GGA-PBEsol gives the neutral C vacancy (V_{C}) (next to 1 Mo and 3 Si) in MoSi7C8 (I-4m2) (32-atom supercell, elemental reference states) a defect formation enthalpy ΔHf of 0.9 eV.
MACE-MPA-0 (machine-learned potential) predicts that the neutral Ga vacancy (V_{Ga}) (site 2 of 2) in InGaP2 (Cm) (32-atom supercell, elemental reference states) has a defect formation enthalpy ΔHf of 2.7 eV.
N12 gives the neutral Pt vacancy (V_{Pt}) in TiWCoPt (Pmmm) (periodic cell with 32 atoms) a near-Fermi-level density of states (DOS, window half-width ≈ 0.4 eV) of 1.016 states/eV per atom.
r²SCAN gives NiCu5 (P-3m1) a near-Fermi-level density of states (DOS, window half-width ≈ 0.2 eV) of 0.402 states/eV per atom, a spin polarization near EF of -18.42 % and a max. atomic spin moment ms of 0.414 μB.
r²SCAN+SOC gives TaNbVW9 (Imm2) a heat of formation of -0.1 eV atom⁻¹.
GGA-PBEsol predicts that neutral antisite Ir on the Mg sublattice (Ir_{Mg}) (site 1 of 3) in CaMg4Ir (Pmma) (24-atom supercell, elemental reference states) has a defect formation enthalpy ΔHf of 0.6 eV.
PBEsol+DMFT predicts that Sb at the Ni position (Sb_{Ni}) in NiCo2S4 (I4_1/amd) (substitution level 1/4) has a maximum long-time d-shell magnetic moment in the paramagnetic phase of 0.131 μB and an instantaneous d-shell moment (maximum over sites) of 1.340 μB.
GGA-PBEsol gives In3GaAl4As8 (Pm) an effective mass of electrons of 0.05 m0.
GGA-PBEsol predicts that Nb2W2Mo3(001) (C2/m) (14.1 Å thick film) has a surface energy of 3.6 J/m².
r²SCAN predicts that Rh at the vanadium position (Rh_{V}) in L12 VPd3 (substitution level 1/8) has a unit-cell parameter a of 3.882 angstrom, an average of the 12 shortest interatomic distances from the doping site of 2.765 angstrom and a relative change in mean atomic volume of -0.001 %.
optB86b-vdW predicts that VCr8 (I4/mmm) (remark: doubtful: it includes the strain energy of another functional's geometry) has a heat of formation of 0.0 eV atom⁻¹.
HSE06 predicts that IrCo4 (I4/mmm) has a near-Fermi-level density of states (DOS, window half-width ≈ 0.2 eV) of 0.412 states/eV per atom, a spin polarization near EF of -38.57 % and a max. atomic spin moment ms of 2.104 μB.
GGA-PBEsol predicts that AcZnAsO(101) (P4/nmm) (7.6 Å thick film) has a surface energy of 0.8 J/m².
HSE06 gives SnGeSe4(101) (P-42c) (15.1 Å thick film) a theoretical minimum direct band gap of 1.334 eV.
r²SCAN predicts that the neutral C vacancy (V_{C}) (site 4 of 7) in Sn2Si6C7Ge (Cm) (periodic cell with 32 atoms) has a mean outward NN displacement Δr around the defect of -0.216 angstrom and a displacement d_max of the most displaced host atom of 1.481 angstrom.
HSE12s predicts that trigonal Na3InCl6(0001) (18.5 Å thick film) has a theoretical minimum direct band gap of 5.315 eV.
GGA-PBEsol gives Sb at the vanadium position (Sb_{V}) in VWMoMn (F-43m) (substitution level 1/8) (remark: doubtful: the moment doesn't fit the electron count, so bands are partly filled on this k-mesh) a cell spin magnetic moment of 0.803 μB and a max. atomic spin moment ms of 0.171 μB.
HSE06 predicts that neutral antisite Al on the P sublattice (Al_{P}) in Ga4AlN4P (Imm2) (50-atom supercell, elemental reference states) (remark: doubtful: it includes the strain energy of another functional's geometry) has a defect formation enthalpy ΔHf of 2.7 eV.
HSE06 gives a neutral Se-on-Te antisite (site 5 of 5) in a sheet of In2Ga4Te5Se (36-atom cell) a z_max − z_min of the atomic positions of 5.447 angstrom, a mean outward NN displacement Δr around the defect of -0.062 angstrom and a displacement d_max of the most displaced host atom of 0.100 angstrom.
r²SCAN gives SrMgIrGe2 (I-4m2) a unit-cell parameter a of 4.234 angstrom and a cell length c of 11.26 angstrom.
r²SCAN+D3(BJ)-ATM gives neutral interstitial F (F_{i}) in tetragonal PdO (periodic cell with 32 atoms) a theoretical E_LUMO − E_HOMO of 0.000 eV.
r²SCAN gives Cu2HgSiS2Te2 (Fmm2) a volume per atom of 24 Å³/atom.
r²SCAN gives the neutral Ba vacancy (V_{Ba}) in Ba2PdAu6Si (R-3m) (periodic cell with 30 atoms) a mean outward NN displacement Δr around the defect of -0.014 angstrom and a displacement d_max of the most displaced host atom of 0.290 angstrom.
LDA predicts that Pd2AgSn (Fm-3m) has a heat of formation of -0.4 eV atom⁻¹.